{"compound": "isolated Au(ads) at step B (triangular microfacet) of Hf(0001)", "method": "RPBE", "energy at the step's foot relative to the terrace [eV]": -0.129}
{"compound": "the gas-phase reaction CoCp(CO)2 + SiF(OSiH3)3 → CoF(CO)2 + Si(OSiH3)3(cyclo[CHCHCHCHCH])", "system": "second reactant: a molecular model of a fluoride; surface modeled: silica", "method": "PW6B95-D3(BJ)//ωB97X-D3(BJ)", "remark": "not checked against measurements; another of the model's groups binds in the highest saddle, which may lie too low", "transition-state enthalpy at 298 K (relative to the separated reactants, triplet path, step 2 of 2) [kJ/mol]": 143.6}
{"compound": "amorphous oxide of In and Zn in the atomic ratio 1:1", "system": "O atom (bonded to 3 In and 1 Zn; 3.05 Å from the defect) at an O vacancy holding one H (charge +1; as H on metal; the missing O was bonded to 3 In; nearest metals In at 1.9 Å, In at 2.3 Å, In at 2.6 Å, Zn at 3.3 Å and Zn at 3.3 Å)", "method": "DFT-r2SCAN", "remark": "such values missed their lab check; a learned potential made the glass; includes a lasting rearrangement of the glass", "quadrupole coupling C_Q of ¹⁷O [MHz]": -2.43, "field-gradient asymmetry η": 0.50}
{"compound": "NiSi", "space_group": "Pnma", "system": "free-standing 2.04 nm diameter [010] nanowire, 92 atoms per repeat, as Ni46Si46, 300 K, current along the wire", "method": "RPBE on rescaled r²SCAN geometries", "remark": "not checked against measurements", "ballistic conductance [G₀]": 19.2, "ballistic conductance per cross-sectional area [×10¹⁵ S/m²]": 0.441, "ratio to the bulk's ballistic conductance per area": 0.782, "ratio to the bulk's conductivity (at the same constant relaxation time)": 0.343}